Computed values

| Formula | System | Method | Remark | Em of the Mn–vacancy complex on Cu sites, ∥ [-101] [eV] | Em of the Mn–vacancy complex on Cu sites, ∥ [1-21] [eV] |
|---|---|---|---|---|---|
| Mn diffusion along the coincidence interface of Cu(111) with Mo(110) | matched at 10:8 surface cells, rotated by 5.3°, Mo strained by 0.3% and -1.7% | GGA-PBEsol | the same calculation in r2SCAN missed its lab check; an idealized interface | 0.83 | 0.83 |